DFT results

compound  space group  functional  real relative permittivity (n² − k²) at 633 nm  dielectric loss factor ε″ at 633 nm wavelength
YIrCu4  F-43m  r2SCAN meta-GGA  -0.81  16
YNiRh  Imma  r2SCAN meta-GGA  -1.2  23
La2Pd3Si (lanthanum palladium silicide)  No. 25  r2SCAN meta-GGA  -4.6  15
Mg-Ga compound MgGa2  No. 194  r2SCAN meta-GGA  19  85
Nb-Ni-Pt compound Nb2Ni2Pt  No. 127  r2SCAN meta-GGA  12  22
Ba-Cu-Al compound BaCuAl6  No. 123  r2SCAN meta-GGA  6.6  28
BiP2Sc6Se3  No. 12  r2SCAN meta-GGA  4.9  7.7
Ca-Ag-Ga compound Ca5AgGa4  No. 123  r2SCAN meta-GGA  -11  9.4
Ca-Sn compound Ca3Sn  No. 194  r2SCAN meta-GGA  7.5  19
Ti-Ta-Fe compound TiTa4Fe5  No. 123  r2SCAN meta-GGA  5.1  25
LaY2ScAs4 (lanthanum yttrium scandium arsenide)  No. 10  r²SCAN+rVV10  9.0  10
La-Mg-Zn compound La8MgZn2  No. 12  r2SCAN meta-GGA  -13  24
Ca-Mg-Ni compound CaMg3Ni2  No. 191  r2SCAN meta-GGA  -5.6  15
Y-Mg-Pd compound Y5MgPd6  No. 71  r2SCAN meta-GGA  -7.9  6.7
Hf-Nb-Al compound HfNb2Al  No. 11  r2SCAN meta-GGA  -4.0  24
Y-Mg-Al compound Y2MgAl3  No. 194  r2SCAN meta-GGA  -0.35  24
SrAgAs (strontium silver arsenide)  No. 109  r²SCAN+rVV10  18  12
Sc2Zn16Ge (scandium zinc germanide)  No. 160  r2SCAN meta-GGA  1.2  31
Sc-Cu compound Sc2Cu3  No. 64  r2SCAN meta-GGA  -9.0  13
La-Cu-In compound LaCuIn2  No. 139  r2SCAN meta-GGA  -13  18
Ni-Pd-Au-Sn compound NiPdAuSn  No. 216  r2SCAN meta-GGA  -1.0  13
Sc-Ru-Sn compound Sc5Ru6Sn  No. 65  r2SCAN meta-GGA  6.4  10
Mg-Pd-Pt compound Mg2Pd5Pt5  No. 12  r2SCAN meta-GGA  -13  21
La-Pd-Ag compound La6PdAg  No. 139  r2SCAN meta-GGA  -6.8  19
Ca2InBiN  P4/mmm  r2SCAN meta-GGA  10  24
Y6PtZn5  Cmmm  r2SCAN meta-GGA  0.51  15
K4PdO4 (potassium palladium oxide)  No. 87  r2SCAN meta-GGA  5.5  4.5
CmSi2  No. 141  r2SCAN meta-GGA  -5.5  18
La-Mg-Ir compound La3Mg7Ir4  No. 12  r2SCAN meta-GGA  -2.4  21
Mg-Sn compound Mg5Sn2  No. 72  r2SCAN meta-GGA  -7.1  38
Ag-Zn compound Ag3Zn13  No. 38  r2SCAN meta-GGA  -34  15
Pd-Ag-Au compound Pd6AgAu5  No. 10  r2SCAN meta-GGA  -7.0  16